Formula  Symmetry  System  Functional  Remark  Result
an O vacancy near the interface of amorphous SiO2 on amorphous InGaZnO4  -  2.2 Å into the amorphous InGaZnO4 from interface 2  r²SCAN  one site in one model; one charge is only metastable; includes a wider rearrangement of the stack; an unsure charge correction; a lower structure may be missing; the same calculation in HSE06 missed its lab check  +2/+1 CTL referenced to the VBM of amorphous InGaZnO4 2.55 eV
β-Si3N4(0001) carrying 6.0 F nm⁻² and 6.0 NH nm⁻²  -  surface F atom (bonded to Si, and to Al of the adsorbate; level with the adsorbate-free surface's top heavy atom) beside intact adsorbed AlMe3, surface coverage 0.67 nm⁻²  r2SCAN ΔSCF on r2SCAN+rVV10 geometries  its lab check passed, but had no case like this; at best metastable, as a reacted form is lower  F 1s BE (vs. E_vac of the adsorbate-free surface, one-point calibration to experiment) 692.64 eV
a bilayer of SnSSe (S-Sn-Se from the bottom) on ZrSe2 in AbC AbC stacking  -  sites lettered from the bottom, anions in capitals, strained to a common lattice  optB86b-vdW  not checked against measurements  electrostatic potential difference (vacuum above minus vacuum below) 205.5 mV; interlayer C-mode frequency (rigid-layer approximation) 19.3 cm^-1; interlayer breathing mode of rigid layers 31.9 cm^-1
Mo  Im-3m  ordered alloy with Pb on 1 of 16 Mo sites, neutral Mo15Pb cell of symmetry Pm-3m, in tension along [100], other stresses relaxed  RPBE  not checked against measurements; earlier instabilities weren't tested  ideal tensile strength (first maximum of the true stress) 18.8 GPa; nominal tensile strain at the stress maximum 12.5 %; change in ideal tensile strength relative to the pure host -31.5 %
MgO(100) slab, bare before O was replaced by 2 F at 11.4 per nm²  -  recoil ejection of MgF from the surface, outward-normal kick to the whole MgF group incl. shared ligands, 4 Mg-F and 1 F-Mg bonds to the surface, Mg 0.45 Å below the highest atom, 1.41 nm² cell, 0 K  HSE06 on r2SCAN geometries  not checked against measurements  unrelaxed removal energy of neutral MgF (all atoms fixed) 11.09 eV
N vacancy plus F close to the interface between Si3N4 and a polar face of GaN  -  Ga-face (0001) GaN/a-Si3N4 interface 1, 5.1 Å into the Si3N4  r²SCAN  one site in one model; includes a wider rearrangement of the stack; the carrier is trapped on other atoms nearby; not checked against measurements  E_bind of F (isolated-atom reference, positive = stable against loss of the atom), same charge +2 with and without the atom 5.16 eV
SiO2(101) surface (α-cristobalite) bearing 4.9 OH/nm² as single silanols  -  reaction O-Ni(iPr-amd)* + N2H4 → O-Ni(NHNH2)* + HiPr-amd (co-reactant's ligand exchange; following O-H* + Ni(iPr-amd)2 → O-Ni(iPr-amd)* + HiPr-amd; the grafted Ni is bonded to one O and one OH of the surface; iPr-amd = N,N'-diisopropylacetamidinato), surface cell area 1.63 nm²  transition-state theory on r2SCAN+rVV10  this method missed its lab check on barriers; a higher saddle may lie on the way; a spin crossing wasn't calculated; the products lie above the transition state; the reference surface isn't in its lowest form; the reference surface relaxed to a lower form; the surface rearranged as it relaxed  log10 of the reaction rate per free site in s⁻¹ from the gas at 1 Torr and 300 °C 4.7; log10 of the reaction rate per free site in s⁻¹ from the gas at 1 Torr and 400 °C 4.2; base-10 logarithm of the rate constant (s⁻¹) at 100 °C, with the adsorbed state as the initial state 1.8; base-10 logarithm of the rate constant (s⁻¹) at 200 °C, with the adsorbed state as the initial state 4.2; base-10 logarithm of the rate constant (s⁻¹) at 300 °C, with the adsorbed state as the initial state 5.7; base-10 logarithm of the rate constant (s⁻¹) at 400 °C, with the adsorbed state as the initial state 6.8
rock-salt MgO with 2 Sc for Mg and 1 Mg vacancy in 16 formula units  -  lowest arrangement found, stress-free, space group Fmm2  GGA-PBEsol  not checked against measurements  calculated bandgap energy 4.59 eV
ZrC  Fm-3m  interstitial F, another low site, F takes a site of C and pushes that atom out, F next to 6 Zr and 1 C, host C displaced off the lattice sites, 0.21 Å from the nearest ideal C site  r²SCAN  not checked against measurements  energy relative to the most stable r2SCAN site (F with 6 Zr and 1 C neighbors, host C displaced off the lattice sites) excluding zero-point energy 0.13 eV
Si-doped GaP (F-43m, 3.9×10²⁰ cm⁻³, 1.56% of P sites substituted)  -  periodically repeated neutral dopants, lattice constants fixed at the undoped r2SCAN values, no SOC  LAK on r2SCAN geometries  not checked against measurements  energy of the VBM above the Fermi level for the undoped host at the same hole concentration, assuming rigid bands 0.132 eV; N(EF) of the undoped host with rigid bands at the same hole concentration 4.5e+21 per eV per cm³
the reaction Rh(C2H4)2(Cp)* → Rh(C2H4)2* + (Cp)* on Rh(111) precovered with 5.1 H per nm²  -  1.57 nm² cell  optB88-vdW//rev-vdW-DF2  the same calculation in rev-vdW-DF2 missed its lab check on clean surfaces' barriers; the path may rise further; any barrier to entering the layer is left out; only an estimate, as no saddle converged  ETS relative to the gas-phase reactant -0.64 eV
clean Cu(111)  -  reaction Me* → CH2* + H* (ligand's decomposition on a metal; following CH4 → Me* + H), surface cell area 0.88 nm²  transition-state theory on RPBE//r2SCAN+rVV10  -  log10 k (k in s⁻¹) at 100 °C -4.7; log10 k (k in s⁻¹) at 200 °C -0.9; log10 k (k in s⁻¹) at 300 °C 1.5; log10 k (k in s⁻¹) at 400 °C 3.2
4H-silicon carbide  -  O–S defect pair (O_C–S_C), 4H polytype, charge +2, on the C site with 4 Si at 1.89 Å, atom: Si with 2 C at 1.87 to 1.88 Å, 1 O at 1.95 Å, 1 Si at 2.41 Å and 1 S at 2.46 Å, 2.0 Å from the defect  r²SCAN  -  net Bader charge on Si in the ground state 1.97 e; Δq_Bader(Si) relative to the pristine bulk -0.76 e
reaction Co(EtCp)2* → Co(cyclo[C(CHCH3)CHCHCHCH])(EtCp)* + H* on Si-terminated CoSi2(111) precovered with 5.4 Cl per nm²  -  1.49 nm² surface supercell  harmonic transition-state theory on optB88-vdW//rev-vdW-DF2  the same calculation in rev-vdW-DF2 missed its lab check on clean surfaces' barriers; includes a transfer of charge that depends on the cell, and is probably overstated; may be too fast, as any rise to the separated fragments isn't counted  decadic logarithm of the forward rate coefficient in s⁻¹ at 200 °C 0.7; decadic logarithm of the forward rate coefficient in s⁻¹ at 300 °C 2.9; decadic logarithm of the forward rate coefficient in s⁻¹ at 400 °C 4.4
amorphous In-Ga-Zn oxide (In:Ga:Zn = 1:4:1)  -  Zn atom (neighbours O at 1.93, 1.98 and 2.00 Å; H at 1.70 Å; nearest metal Ga at 2.98 Å; 1.7 Å from the defect) at an O vacancy holding one H (charge -1; as H on metal; the missing O was bonded to 2 Ga and 1 Zn; nearest metals Ga at 1.3 Å, Ga at 1.7 Å, Zn at 2.1 Å, Ga at 3.0 Å and Ga at 3.5 Å)  r²SCAN  such values missed their lab check; a learned potential made the glass; metals trap two of the electrons, and in HSE06 such forms are almost never as stable as charge +1  zinc-67 quadrupolar coupling C_Q -13.9 MHz; asymmetry parameter of the nuclear quadrupole interaction 0.73
MgCp2 adsorbed on hydroxylated α-Al2O3(0001), with 15.3 bridging OH per nm²  -  molecular adsorption, coverage 0.73 nm⁻²  r2SCAN+rVV10  partly dissociated, with a bond stretched by over 18%  surface deformation energy 1.12 eV; adsorbate deformation energy 3.11 eV; interaction energy between the deformed adsorbate and the deformed surface -5.39 eV